First-principles data

## MnRh2Al3 (P4/mmm), under biaxial strain of -1.5% in the (001) plane
DFT (LDA) results
magnetic moment: 0.24 Bohr magnetons per atom

## CaInFeF6 (P312)
DFT-r2SCAN results
magnetic moment: 0.56 Bohr magnetons per atom

## D022-Mn3Ga (I4/mmm), uniaxial [001] strain of +2%
r2SCAN+rVV10 results
magnetic moment: 0.50 Bohr magnetons per atom
observed: unstrained Mn3Ga (D022, I4/mmm): saturation moment per atom = 0.26 μB

## B2 CoFe
DFT-PBEsol results
magnetic moment: 2.25 Bohr magnetons per atom
observed: saturation moment per atom = 2.42 μB (ordered alloy)

## L12 Ni3Fe (Pm-3m), -3% uniaxial strain along [110]
DFT (LDA) results
magnetic moment: 1.13 Bohr magnetons per atom
observed: unstrained Ni3Fe (Cu3Au type, Pm-3m): saturation moment per atom = 1.2 μB (0 K, ordered state)

## NbCo2Sn (Fm-3m)
HISS results
magnetic moment: 0.75 Bohr magnetons per atom
observed: saturation moment per atom = 0.13 μB (L2_1)

## Pb2MnO3 (Immm)
PBEsol+U results
remark: not the ground state
magnetic moment: 0.65 Bohr magnetons per atom

## MnNiO2 (Cmmm), P = 12 GPa
DFT-HSE06 results
magnetic moment: 1.25 Bohr magnetons per atom